DFT results

HSE06+D3(BJ)//r²SCAN+rVV10 run on a 4-atom Zn cluster on a free monolayer of MoS2, with one top S in 16 missing, lowest form found, unreacted with the surface (remark: the same calculation in r2SCAN+rVV10 missed its lab check) finished: binding energy per atom relative to free atoms (positive = bound) = 1.04 eV